Simulation summary

DFT-LDA predicts that polar orthorhombic Hf₀.₅Zr₀.₅O₂ (space group Pca2_1) with 6.25% of the cations replaced by Sr and 6.25% by W (no applied stress, one SQS realization with cell contents Hf₁₄Zr₁₄Sr₂W₂O₆₄) (remark: not checked against measurements) has a bulk modulus (Voigt–Reuss–Hill average) of 214 GPa and an arithmetic mean of the Voigt and Reuss shear moduli of 102 GPa.
LC-ωPBE-D3(BJ)/SMD//B3LYP-D4 gives the aqueous cleavage of the Ge-Ge bond of Ge(OH)2-Ge on an edge of a ten-atom cage cut from germanium and capped with H, as on a (100) face (a cluster model of germanium) by HF2⁻ (3 further explicit waters, etchant at 1 mol/L, associative path) (remark: this method missed its lab check) a ΔGPC relative to isolated reactants (T = 25 °C) of 29.8 kJ mol⁻¹.